First-principles data

intermetallic Mg4PdGa (space group I422), (101) slab
functional: r2SCAN
surface energy: 0.94 J/m2

intermetallic ScMnPt2 (space group I4/mmm), (100) slab
functional: r2SCAN
surface energy: 1.36 J/m2